First-principles data

Q: What does DD-r²SCANH give for MgS2O7 (magnesium pyrosulfate) (#5)?
A: The excess of the least direct gap over the band gap by DD-r2SCANH is 0.00 eV.

Q: What does DD-r²SCANH give for bischofite (MgCl2·6H2O)?
A: The excess of the least direct gap over the band gap by DD-r2SCANH is 0.02 eV.

Q: What does DD-r²SCANH with spin-orbit coupling give for antifluorite Na2Se (Fm-3m)?
A: The excess of the least direct gap over the band gap by DD-r2SCANH is 0.00 eV.

Task: estimate the DD-r²SCANH with spin-orbit coupling result for ThZrO4 (P-4m2).
Answer: excess of the least direct gap over the band gap by DD-r2SCANH 0.11 eV

Q: What does DD-r²SCANH with spin-orbit coupling give for Na2PtSe2 (#36)?
A: The excess of the least direct gap over the band gap by DD-r2SCANH is 0.45 eV.

Q: What does DD-r²SCANH with spin-orbit coupling give for Lu2Mo3O12 (lutetium molybdate) (#15)?
A: The excess of the least direct gap over the band gap by DD-r2SCANH is 0.05 eV.

Q: What does DD-r²SCANH give for LiN3 (lithium azide) (#12)?
A: The excess of the least direct gap over the band gap by DD-r2SCANH is 0.55 eV.

Task: estimate the DD-r²SCANH with spin-orbit coupling result for RbPO3 (P21/c).
Answer: excess of the least direct gap over the band gap by DD-r2SCANH 0.00 eV

Q: What does DD-r²SCANH give for CaAl2Si2O8 (CAS2) (#165)?
A: The excess of the least direct gap over the band gap by DD-r2SCANH is 0.00 eV.

Task: estimate the DD-r²SCANH result for Li2BeF4 (FLiBe) (#148).
Answer: excess of the least direct gap over the band gap by DD-r2SCANH 0.00 eV

Task: estimate the DD-r²SCANH result for AlPO4 (aluminum phosphate) (#4).
Answer: excess of the least direct gap over the band gap by DD-r2SCANH 0.01 eV

Task: estimate the DD-r²SCANH with spin-orbit coupling result for Ba2MgF6 (I4/mmm).
Answer: excess of the least direct gap over the band gap by DD-r2SCANH 0.03 eV

Q: What does DD-r²SCANH give for LiMgP (P-43m)?
A: The excess of the least direct gap over the band gap by DD-r2SCANH is 0.00 eV.

Task: estimate the DD-r²SCANH with spin-orbit coupling result for Li3AuC4 (#139).
Answer: excess of the least direct gap over the band gap by DD-r2SCANH 0.00 eV

Q: What does DD-r²SCANH with spin-orbit coupling give for ZnBe2O3 (#36)?
A: The excess of the least direct gap over the band gap by DD-r2SCANH is 0.02 eV.

Q: What does DD-r²SCANH with spin-orbit coupling give for TeOBr2Cl2 (#1)?
A: The excess of the least direct gap over the band gap by DD-r2SCANH is 0.30 eV.